First-principles data

NbPtAl2 in P4/mmm by PET-OMAD-S (machine-learned potential) → lowest Γ-point phonon frequency excluding acoustic modes (imaginary reported as negative) 92.01 cm⁻¹
tetragonal IrNb7 in No. 139 by DFT (PBEsol) → lowest Γ-point phonon frequency excluding acoustic modes (imaginary reported as negative) 119.0 cm⁻¹
rhombohedral ordered LiMg0.5Zn0.5N in No. 160 by r2SCAN+D4 → lowest Γ-point phonon frequency excluding acoustic modes (imaginary reported as negative) 205.4 cm⁻¹, ε_∞ (isotropic average) 5.272, directionally averaged long-wavelength refractive index 2.296
monoclinic PbCaSr2S4 in No. 10 by DFT (PBEsol) → lowest Γ-point phonon frequency excluding acoustic modes (imaginary reported as negative) 59.98 cm⁻¹, ε_∞ (isotropic average) 6.127, directionally averaged long-wavelength refractive index 2.475
triclinic AlGaCdSSe3 in No. 1 by HSE12 → lowest Γ-point phonon frequency excluding acoustic modes (imaginary reported as negative) 67.51 cm⁻¹
hexagonal Al3Ni2IrY3 in No. 189 by PET-OMat-S (machine-learned potential) → lowest Γ-point phonon frequency excluding acoustic modes (imaginary reported as negative) 92.45 cm⁻¹
Cu3Au-type InPt3 by rev-vdW-DF2 → lowest Γ-point phonon frequency excluding acoustic modes (imaginary reported as negative) 98.27 cm⁻¹
cubic AlAgPdHf in No. 216 by GAM → lowest Γ-point phonon frequency excluding acoustic modes (imaginary reported as negative) 122.3 cm⁻¹
trigonal V3Ta2TiN6 in No. 156 by DFT (PBEsol) → lowest Γ-point phonon frequency excluding acoustic modes (imaginary reported as negative) 78.48 cm⁻¹, phonon-induced electrical resistivity parallel to the basal plane at 300 K 25.86 micro-ohm cm, phonon-limited resistivity along the c axis at 300 K 230.8 micro-ohm cm, electron-phonon mass enhancement parameter λ 0.229, 300 K electron mean free path 11.82 nm
tetragonal Li3SbTe4 in No. 121 by MACE-MPA-0 (machine-learned potential) → lowest Γ-point phonon frequency excluding acoustic modes (imaginary reported as negative) 35.70 cm⁻¹
monoclinic molybdenum triboride (MoB3) in No. 12 by PET-OMat-S (machine-learned potential) → lowest Γ-point phonon frequency excluding acoustic modes (imaginary reported as negative) 195.2 cm⁻¹
MoBr6 in R-3, at 8 GPa by rVV10 → lowest Γ-point phonon frequency excluding acoustic modes (imaginary reported as negative) 73.22 cm⁻¹
orthorhombic bismuth tungstate (Bi2WO6) in No. 41, -2.25% uniaxial deformation along [010], cell otherwise fixed by DFT (PBEsol) → lowest Γ-point phonon frequency excluding acoustic modes (imaginary reported as negative) -57.31 cm⁻¹, ε_∞ (isotropic average) 6.460, directionally averaged long-wavelength refractive index 2.542
η-Sn4Au in No. 68, -0.8% (001) biaxial strain by r2SCAN meta-GGA → lowest Γ-point phonon frequency excluding acoustic modes (imaginary reported as negative) 31.90 cm⁻¹
monoclinic W3Ta in No. 10 by MACE-MPA-0 (machine-learned potential) → lowest Γ-point phonon frequency excluding acoustic modes (imaginary reported as negative) 137.4 cm⁻¹
trigonal Ni2LaZnAs2 in No. 164 by SevenNet-0 (machine-learned potential) → lowest Γ-point phonon frequency excluding acoustic modes (imaginary reported as negative) 72.07 cm⁻¹
tetragonal CuW2Ta3 in No. 123 by SevenNet-l3i5 (machine-learned potential) → lowest Γ-point phonon frequency excluding acoustic modes (imaginary reported as negative) 72.55 cm⁻¹
rhombohedral ordered In0.2Ga0.8P0.4As0.6 in No. 160, -1.2% (0001) biaxial strain by r2SCAN meta-GGA → lowest Γ-point phonon frequency excluding acoustic modes (imaginary reported as negative) 43.33 cm⁻¹
tetragonal PdPt3 in No. 139 by MACE-MPA-0 (machine-learned potential) → lowest Γ-point phonon frequency excluding acoustic modes (imaginary reported as negative) 91.70 cm⁻¹
monoclinic ordered Sn0.4Ge0.6S0.4Te0.6 in No. 8, uniaxially strained by +1% along [100] by HSE06 hybrid DFT → lowest Γ-point phonon frequency excluding acoustic modes (imaginary reported as negative) 36.66 cm⁻¹
orthorhombic ordered In0.75Al0.25P0.75Sb0.25 in No. 25, +3% (100) biaxial strain by PET-OMat-S+D3(BJ) (machine-learned potential) → lowest Γ-point phonon frequency excluding acoustic modes (imaginary reported as negative) 59.16 cm⁻¹
W2Cu in Fmmm by EAM (force field) (remark: doubtful: it relaxed to a cell whose proportions differ from the given one's by over 8%) → lowest Γ-point phonon frequency excluding acoustic modes (imaginary reported as negative) 84.98 cm⁻¹
orthorhombic Zn4YBa in No. 71 by r2SCAN meta-GGA → lowest Γ-point phonon frequency excluding acoustic modes (imaginary reported as negative) 38.23 cm⁻¹
monoclinic ordered Ba0.5Ca0.5AgAs0.5P0.5 in No. 12 by r2SCAN meta-GGA → lowest Γ-point phonon frequency excluding acoustic modes (imaginary reported as negative) 55.07 cm⁻¹
TaPd in P4/nmm, -3% biaxial strain in the (001) plane by EAM (force field) (remark: doubtful: it relaxed to a cell whose proportions differ from the given one's by over 8%) → lowest Γ-point phonon frequency excluding acoustic modes (imaginary reported as negative) 112.1 cm⁻¹
orthorhombic BiInCdMg in No. 47, uniaxially strained by -1.6% along [001] by r2SCAN meta-GGA → lowest Γ-point phonon frequency excluding acoustic modes (imaginary reported as negative) -36.91 cm⁻¹
hexagonal LaFrO2 in No. 194, at the lattice parameters of FrYO2 by r2SCAN meta-GGA → lowest Γ-point phonon frequency excluding acoustic modes (imaginary reported as negative) 38.64 cm⁻¹, ε_∞ (isotropic average) 4.237, directionally averaged long-wavelength refractive index 2.058, birefringence n_∥ − n_⊥ relative to the optic axis -0.077
Ba2ScHfO6 in Fm-3m by SevenNet-l3i5 (machine-learned potential) → lowest Γ-point phonon frequency excluding acoustic modes (imaginary reported as negative) 55.79 cm⁻¹
rhombohedral boron nitride, biaxially strained by +2% in the (0001) plane, cell otherwise fixed by DFT-LDA → lowest Γ-point phonon frequency excluding acoustic modes (imaginary reported as negative) 734.3 cm⁻¹
cubic ordered TaGe0.25Sn0.75 in No. 215 by DFT (PBEsol) → lowest Γ-point phonon frequency excluding acoustic modes (imaginary reported as negative) -55.19 cm⁻¹
Ta3Se in Pm-3n by HSE03 → lowest Γ-point phonon frequency excluding acoustic modes (imaginary reported as negative) 79.04 cm⁻¹
rhombohedral ordered Cd0.2Hg0.2Zn0.6S in No. 160 by r2SCAN meta-GGA → lowest Γ-point phonon frequency excluding acoustic modes (imaginary reported as negative) 24.35 cm⁻¹